Computed values

According to MACE-MPA-0 (machine-learned potential), anatase IrO2 has a formation energy of -0.69 eV/atom. In the lab, IrO2 (tetragonal, P42/mnm) shows a formation enthalpy of -0.836 eV/atom. At the MACE-MPA-0+D3(BJ) (machine-learned potential) level, Zr5S9Se (P3m1) shows a formation energy of -1.61 eV/atom.